DFT results

1. MgInAlO4 (R3m), +2% uniaxial strain along [0001], other dimensions held: vdW-DF-cx calculated band-gap energy 2.5 eV
2. 4H-ZnS (P63mc), +3.6% biaxial strain in the (0001) plane: HSE06 hybrid DFT calculated band-gap energy 3.1 eV; vs lab value: unstrained ZnS (4H, P63mc): band gap 3.85 eV
3. CsSnSbBr6 (P312): DFT (PBEsol) calculated band-gap energy 2.4 eV
4. In2Al2PSb3 (Pmm2): DFT (PBEsol) calculated band-gap energy 0.4 eV
5. In2ScAsS3 (Cm): GW (G₀W₀@r2SCAN) calculated band-gap energy 1.9 eV
6. Sc2O2Se (P-3m1): HSE06 hybrid DFT calculated band-gap energy 2.1 eV
7. BaTiAs2 (P63/mmc), +2.4% biaxial strain parallel to (0001): HISS calculated band-gap energy 0.0 eV
8. GeH4 (C2/c), at p = 8 GPa: HSE06 hybrid DFT calculated band-gap energy 4.9 eV
9. Y2CN2O2 (P-3m1): MS2 calculated band-gap energy 4.1 eV
10. InPO4 (I41/amd): r2SCAN meta-GGA calculated band-gap energy 4.0 eV; vs lab value: InPO4 (Cmcm): band gap 3.8 eV
11. ZnCdI4 (P2221), on the lattice of ZnCdAt4: HSE06 hybrid DFT calculated band-gap energy 3.7 eV
12. HgZnCdSe3 (Cc), ε_[010] = +2%, uniaxial: r2SCAN meta-GGA calculated band-gap energy 0.5 eV